First-principles data

| formula | case | method | hydrogen–beryllium separation (2 closest Be atoms neighbouring H or its initial position) [angstrom] | k_stretch(H–Be) for the 2 nearest Be neighbouring H or its starting site [eV/Å²] | interatomic distance from H to its 3rd nearest Be among the neighbours of H and of its original site [angstrom] | stretching constant k(H–Be) for the 3rd nearest Be among atoms neighboring H or its starting site [eV/Å²] | hydrogen–oxygen separation (2 closest O atoms neighbouring H or its initial position) [angstrom] | k_stretch(H–O) for the 2 nearest O neighbouring H or its starting site [eV/Å²] |
|---|---|---|---|---|---|---|---|---|
| bromellite (beryllia) | H incorporated on the O sublattice, net charge -1, off-centre H in the optimised geometry, akin to an interstitial with an adjacent vacancy | DFT-r2SCAN | 1.36 | 7.5 | 1.58 | 0.0 | 2.02 | 5.5 |